- (111)-oriented rock-salt SrO/BaO superlattice, period of 3 + 1 cation planes, relaxed to zero stress, R-3m, pseudocubic frame with a ≤ b ≤ c, mechanically clamped single-domain response at 0 K: LDA (remark: not checked against measurements) directionally averaged static relative permittivity εr 25.5, static k value (out of plane) 24.0, a-axis static dielectric constant 25.5, b-axis static k value 25.5, static εr along c 25.5
- a-In-Ga-O (cation ratio In:Ga = 1:5), O atom (bonded to 1 In and 2 Ga; 3.99 Å from the defect) at interstitial H (charge -1; as a hydroxyl; nearest metals Ga at 2.6 Å, Ga at 2.7 Å, Ga at 2.8 Å, Ga at 2.9 Å and Ga at 3.0 Å): HSE06 on r²SCAN geometries (remark: such values missed their lab check; a learned potential made the glass; metals trap two of the electrons, and in HSE06 such forms are almost never as stable as charge +1; includes a lasting rearrangement of the glass) nuclear quadrupole coupling constant C_Q of ¹⁷O 5.31 MHz
- Ge–Si bond oxidation by aqueous H2O2/HCl in the GeH(SiH3)(OH)-SiH3 cluster model of SiGe, 3 more explicit waters, c(etchant) = 1 mol/L, etchant preassembled, oxidation in multiple steps: B3LYP-D4/C-PCM (remark: this method missed its lab check; ωB97M-V's barriers for Ge and SiGe are far above those from measured etch rates) free energy rise between the two structures that determine the ωB97M-V barrier (25 °C) 86.9 kJ mol⁻¹
- HCHO* → CH2* + O* on Mo(110) precovered with 12.5 CO/nm², cell cross-section 1.12 nm^2: harmonic transition-state theory on optB88-vdW//rev-vdW-DF2 (remark: the same calculation in rev-vdW-DF2 missed its lab check on clean surfaces' barriers; any barrier to entering the layer is left out) log10 γ (reaction probability per gas-phase collision with the surface, no blocking by the layer, 300 °C) -5.9
- diffusion of the pair of substitutional Ti and a vacancy on Si sites along the (211) twin boundary in C11b MoSi2: r²SCAN (remark: not checked against measurements) migration energy along [1-20] 2.90 eV, migration energy along [21-5] 3.29 eV, lowest-direction migration energy relative to bulk 1.79 eV
- InSb (F-43m) with C on 3.12% of the Sb sites (4.5×10²⁰ cm⁻³), periodic array of neutral dopants, at the undoped r2SCAN+rVV10 lattice, no spin-orbit coupling: LAK on r²SCAN geometries (remark: not checked against measurements) height of the valence-band maximum (VBM) above the Fermi energy 0.178 eV, distance of the Fermi level below the bottom of the conduction band 0.281 eV
- fcc Rh Σ3(112)[1-10] symmetric tilt GB with Cu solute, taking the place of rhodium atoms, 1.41 solute atoms per square nanometre: PBEsol + Landauer transport (remark: the same calculation in r2SCAN missed its lab check on pure metals' clean boundaries; may not be converged) ΔγGB (specific resistance change from the clean GB) 0.028 fΩ m², areal resistance 0.413 fΩ m², mean electron reflectivity 48.7 %, conductance per area from the Landauer formula 1.178 ×10¹⁵ S/m²
- substitutional Al on the Co sublattice at the Σ9 (221)[1-10] symmetric tilt boundary in fluorite CoSi2, solute concentration per unit boundary area: 0.79 nm⁻²: RPBE (remark: not checked against measurements) segregation energy at the most favourable site relative to the corresponding bulk CoSi2 site, negative if bound -0.74 eV